DFT results

Stillinger-Weber (force field) run on Cd₄ZnTe₅ (P1) finished: volume per atom = 33 Å^3/atom
PBEsol+U run on hafnium titanate(1 0 0) (I4̄m2), 3.9-Å-thick slab finished: surface energy per unit area = 0.9 J m⁻²